Simulation summary

crystal & theory & frequency of the strongest IR mode [cm^-1] & infrared intensity I$_{IR}$ of the strongest IR-active phonon [km/mol] & total intensity of the IR-active modes [km/mol] & highest longitudinal-optic (LO) polar mode frequency [cm^-1] \\
\hline
wurtzite-derived Zn$_2$PN$_3$ & DFT (r2SCAN) & 974 & 1355 & 6197 & 1095 \\